VRuFe<sub>4</sub> (#216)
functional: TM
remark: doubtful
DOS within ~0.2 eV of E<sub>F</sub>: 1.194 states/eV per atom
spin polarization ratio near the Fermi energy: -22.65 %
largest atomic spin magnetic moment: 1.755 μ_B

Ge<sub>2</sub>C<sub>3</sub> (#119)
functional: DFT (PBEsol)
ΔH<sub>f</sub>: 0.7 eV atom⁻¹

VSe (#194), -1% uniaxial strain parallel to [0001]
functional: r2SCAN meta-GGA
remark: not the ground state
average transverse strain: 0.259 %

BaAsF (#63), biaxially strained by +1% in the (001) plane
functional: rev-vdW-DF2
mean atomic volume: 25 Å³/atom

NaCaLuH<sub>6</sub> (#174)
functional: PET-OMat-S (machine-learned potential)
mean atomic volume: 11 Å³/atom

MgZn<sub>2</sub>Al<sub>2</sub>O<sub>6</sub> (#160)
functional: DFT (PBEsol)
bulk elastic modulus: 171 GPa

BeCd<sub>2</sub>ZnSe<sub>4</sub> (#160)
functional: r2SCAN meta-GGA
mean atomic volume: 24 Å³/atom

PdInSn (#216)
functional: PET-OMAD-S (machine-learned potential)
bulk elastic modulus: 84 GPa

Zr<sub>6</sub>BSi<sub>2</sub> (#189), in the unit cell of Ti<sub>6</sub>BSi<sub>2</sub>
functional: r2SCAN meta-GGA
average distance from each atom to its closest neighbor: 2.500 Å
mean first-shell distance at the Zr site: 2.723 Å

Ti<sub>2</sub>Ta<sub>5</sub>W (#5)
functional: EAM (force field)
shear modulus (VRH average): 68.06 GPa
Young's modulus (Voigt–Reuss–Hill average): 180.7 GPa
maximum zone-centre phonon frequency ω<sub>max</sub> of the modelled cell: 249.9 cm-1
formation energy referenced to the Immm phases of TiW<sub>3</sub> and TiTa<sub>3</sub>: -9.880 meV atom⁻¹
ν (Hill average): 0.328
longitudinal sound velocity v<sub>l</sub> (polycrystalline): 4.361 km s⁻¹

GaBNAs (#187), at 2 GPa
functional: MS-PBEl
calculated band gap: 0.0 eV

TaVMoRu (#99), biaxially strained by +0.5% in the (100) plane
functional: PET-MAD-S 1.6 (machine-learned potential)
mean atomic volume: 15 Å³/atom